Calculated properties

Q: What does G0W0@r2SCAN + r2SCAN+rVV10 relaxation energies give for Ba substituting for Al in AlSb (space group #216) (remark: not converged with the cell's size; spin-orbit coupling matters here, and is left out; not checked against measurements)?
A: The transition level above valence band (+1/0) is 0.51 eV.